Simulation summary

## monoclinic RbBaTaO4 (space group #11)
hybrid DFT (HSE06) results
mean atomic volume: 26.3 Å3/atom

## tetragonal Sr2Fe2O5 (space group #123)
r²SCAN+U results
net magnetization: 0.00 μB per atom

## tetragonal Li4Cu2Se3 (space group #139)
r²SCANh results
computed electronic band gap: 2.43 eV

## Nb2O3I4 (space group P21/m)
r²SCAN+rVV10 results
net magnetization: 0.00 μB per atom

## monoclinic Rh3PtBi2Sb2 (space group #6), non-spin-polarized
DFT (r2SCAN) results
G: 42 GPa
tensile modulus: 113 GPa

## monoclinic OsNF2 (space group #9)
DFT (r2SCAN) results
formation energy from the elements: -1.08 eV/atom

## UCo3B2 (space group P6/mmm)
PBE with spin-orbit coupling, self-consistent results
self-consistent PBE magnetocrystalline anisotropy constant K: -1.05 MJ/m³
MCA energy per magnetic site (SCF, PBE): -0.418 meV

## orthorhombic VF2 (space group #61)
r²SCAN+U+rVV10 results
maximum local magnetic moment: 2.26 Bohr magnetons
saturation magnetisation μ_0M_s: 0.00 T
E(lowest non-FM order) − E(FM): -26 meV per magnetic atom